DFT results

According to DFT-LDA, ordered Si<sub>0.5</sub>Sn<sub>0.5</sub> (space group No. 221) (remark: doubtful: it includes the strain energy of another functional's geometry) has an energy relative to the R-3m phase of 202.1 meV/atom.
According to PET-OMat-S (machine-learned potential), ordered Sc<sub>0.5</sub>Al<sub>0.5</sub>N (space group No. 33) has an energy relative to the R-3m phase of -10.88 meV/atom.